Crystal & Symmetry & Method & Result \\
\hline
Ba2CaIn2O6 & I4/mmm & r2SCAN + SOC & valence spin splitting 0.00 meV; valence spin splitting coefficient α 0.00 eV Å; conduction spin splitting 0.00 meV; conduction spin splitting coefficient α 0.00 eV Å \\
Ba$_2$HfS$_4$ & I4/mmm, #139 & r2SCAN + SOC & valence spin splitting 0.00 meV; valence spin splitting coefficient α 0.00 eV Å; conduction spin splitting 0.00 meV; conduction spin splitting coefficient α 0.00 eV Å \\
(NO$_2$)ClO$_4$ & C2/c, #15 & r2SCAN + SOC & valence spin splitting 0.00 meV; valence spin splitting coefficient α 0.00 eV Å; conduction spin splitting 0.00 meV; conduction spin splitting coefficient α 0.00 eV Å \\
CaZnSiO$_4$ & Cmcm, #63 & r2SCAN + SOC & valence spin splitting 0.00 meV; valence spin splitting coefficient α 0.00 eV Å; conduction spin splitting 0.00 meV; conduction spin splitting coefficient α 0.00 eV Å \\
C7H5Cl2N3 & P-1 & r2SCAN + SOC & valence spin splitting 0.00 meV; valence spin splitting coefficient α 0.00 eV Å; conduction spin splitting 0.00 meV; conduction spin splitting coefficient α 0.00 eV Å \\
perovskite zinc metagermanate & Pnma, #62 & r2SCAN + SOC & valence spin splitting 0.00 meV; valence spin splitting coefficient α 0.00 eV Å; conduction spin splitting 0.00 meV; conduction spin splitting coefficient α 0.00 eV Å \\
LiAc$_3$B$_2$O$_8$ & P$\bar{3}$m1, #164 & r2SCAN + SOC & valence spin splitting 0.00 meV; valence spin splitting coefficient α 0.00 eV Å; conduction spin splitting 0.00 meV; conduction spin splitting coefficient α 0.00 eV Å \\
C$_{14}$H$_9$BrOS & P2$_1$, #4 & r2SCAN + SOC & valence spin splitting 3 meV; conduction spin splitting 0.00 meV \\
Na$_5$AuO$_2$(CO$_3$) & Pmm2, #25 & r2SCAN + SOC & valence spin splitting 0.00 meV; conduction spin splitting 0.00 meV \\
C$_{13}$H$_{17}$ClN$_4$O & P$\bar{1}$, #2 & r2SCAN + SOC & valence spin splitting 0.00 meV; valence spin splitting coefficient α 0.00 eV Å; conduction spin splitting 0.00 meV; conduction spin splitting coefficient α 0.00 eV Å \\
KLuCr$_2$O$_8$ & P$\bar{3}$m1, #164 & r2SCAN + SOC & valence spin splitting 0.00 meV; valence spin splitting coefficient α 0.00 eV Å; conduction spin splitting 0.00 meV; conduction spin splitting coefficient α 0.00 eV Å \\
Ba$_3$TiNb$_4$O$_{15}$ & Pc, #7 & r2SCAN + SOC & valence spin splitting 0.00 meV; conduction spin splitting 0.00 meV; conduction spin splitting coefficient α 0.05 eV Å \\
C12H18N2O4 & P21 & r2SCAN + SOC & valence spin splitting 0.00 meV; conduction spin splitting 0.00 meV \\
Cs$_2$HBO$_2$ & Cmc2$_1$, #36 & r2SCAN + SOC & valence spin splitting 2 meV; conduction spin splitting 3 meV \\
Ra$_2$HgO$_2$I$_2$ & C2/m, #12 & r2SCAN + SOC & valence spin splitting 0.00 meV; valence spin splitting coefficient α 0.00 eV Å; conduction spin splitting 0.00 meV; conduction spin splitting coefficient α 0.00 eV Å \\
hydrochlorothiazide form I (C$_7$H$_8$ClN$_3$O$_4$S$_2$) & - & r2SCAN + SOC & valence spin splitting 0.00 meV; conduction spin splitting 0.00 meV \\
RbBe4(BO3)3 & Pnma & r2SCAN + SOC & valence spin splitting 0.00 meV; valence spin splitting coefficient α 0.00 eV Å; conduction spin splitting 0.00 meV; conduction spin splitting coefficient α 0.00 eV Å \\
Sr2AgBiO6 & P21/c & r2SCAN + SOC & valence spin splitting 0.00 meV; valence spin splitting coefficient α 0.00 eV Å; conduction spin splitting 0.00 meV; conduction spin splitting coefficient α 0.00 eV Å \\
(AsCl$_3$)$_3$(Cl$_2$) & Cm, #8 & r2SCAN + SOC & valence spin splitting 3 meV; conduction spin splitting 1 meV \\
orthorhombic sodium amide & - & r2SCAN + SOC & valence spin splitting 0.00 meV; valence spin splitting coefficient α 0.00 eV Å; conduction spin splitting 0.00 meV; conduction spin splitting coefficient α 0.00 eV Å \\
NaAgZrTe3 & P21/m & r2SCAN + SOC & valence spin splitting 0.00 meV; valence spin splitting coefficient α 0.00 eV Å; conduction spin splitting 0.00 meV; conduction spin splitting coefficient α 0.00 eV Å \\
scandium(III) telluride (Sc$_2$Te$_3$) & P$\bar{3}$1c, #163 & r2SCAN + SOC & valence spin splitting 0.00 meV; valence spin splitting coefficient α 0.00 eV Å; conduction spin splitting 0.00 meV; conduction spin splitting coefficient α 0.00 eV Å \\
AgAuF4 & Immm & r2SCAN + SOC & valence spin splitting 0.00 meV; valence spin splitting coefficient α 0.00 eV Å; conduction spin splitting 0.00 meV; conduction spin splitting coefficient α 0.00 eV Å \\
BaCuScS$_3$ & Cmcm, #63 & r2SCAN + SOC & valence spin splitting 0.00 meV; valence spin splitting coefficient α 0.00 eV Å; conduction spin splitting 0.00 meV; conduction spin splitting coefficient α 0.00 eV Å \\
C$_2$H$_{12}$Cl$_4$N$_6$Zn & P$\bar{1}$, #2 & r2SCAN + SOC & valence spin splitting 0.00 meV; valence spin splitting coefficient α 0.00 eV Å; conduction spin splitting 0.00 meV; conduction spin splitting coefficient α 0.00 eV Å \\
Na4Zr2TiO4(CO3)4 & C2/c & r2SCAN + SOC & valence spin splitting 0.00 meV; valence spin splitting coefficient α 0.00 eV Å; conduction spin splitting 0.00 meV; conduction spin splitting coefficient α 0.00 eV Å \\
Sb$_2$O$_2$S & P2$_1$/m, #11 & r2SCAN + SOC & valence spin splitting 0.00 meV; valence spin splitting coefficient α 0.00 eV Å; conduction spin splitting 0.00 meV; conduction spin splitting coefficient α 0.00 eV Å \\
TlAg$_2$RhF$_6$ & R$\bar{3}$, #148 & r2SCAN + SOC & valence spin splitting 0.00 meV; valence spin splitting coefficient α 0.00 eV Å; conduction spin splitting 0.00 meV; conduction spin splitting coefficient α 0.00 eV Å \\
LiTl$_2$SnBr$_5$ & Cmc2$_1$, #36 & r2SCAN + SOC & valence spin splitting 0.00 meV; conduction spin splitting 9 meV; conduction spin splitting coefficient α 0.15 eV Å \\
iridium trifluoride (IrF$_3$) & Fd$\bar{3}$m, #227 & r2SCAN + SOC & valence spin splitting 0.00 meV; valence spin splitting coefficient α 0.00 eV Å; conduction spin splitting 0.00 meV; conduction spin splitting coefficient α 0.00 eV Å \\
C$_4$H$_8$BNaO$_4$ & C2/c, #15 & r2SCAN + SOC & valence spin splitting 0.00 meV; valence spin splitting coefficient α 0.00 eV Å; conduction spin splitting 0.00 meV; conduction spin splitting coefficient α 0.00 eV Å \\
Ba$_2$PtO$_3$ & Immm, #71 & r2SCAN + SOC & valence spin splitting 0.00 meV; valence spin splitting coefficient α 0.00 eV Å; conduction spin splitting 0.00 meV; conduction spin splitting coefficient α 0.00 eV Å \\